Simulation summary

| compound | space group | case | functional | result |
|---|---|---|---|---|
| ordered Hf$_{0.5}$Zr$_{0.25}$Ti$_{0.25}$O$_2$ | Cmm2 | (001)-plane biaxial strain: +2.4% | DFT (LDA) | calculated minimum direct band gap 2.502 eV |
| Hf$_2$N$_2$O | I4/mmm | - | DD-r2SCANH | calculated VBM–CBM gap 3.7 eV |
| NiAu$_2$Sn$_2$ | P$\bar{6}$m2 | - | PET-OMat-S (machine-learned potential) | G$_{Hill}$ 18.94 GPa; Hill Young's modulus E$_H$ 53.14 GPa; elastic stiffness coefficient c$_{11}$ 115.0 GPa; elastic stiffness coefficient c$_{12}$ 78.61 GPa; elastic stiffness coefficient c$_{13}$ 72.59 GPa; elastic stiffness coefficient c$_{33}$ 145.6 GPa |
| InGa2BP4 | R3m | - | GFN1-xTB (tight binding) | mean atomic volume 21 Å³ per atom |